[optB86b-vdW] MgCdCl₂ (space group C2/m): directionally averaged hole effective mass (harmonic mean) = 0.343 m_0, GH = 8.19 GPa, modulus of elasticity (Hill average) = 20.99 GPa, total energy with respect to the R-3m structure = -14.95 meV/atom, Voigt-Reuss-Hill Poisson ratio ν_VRH = 0.282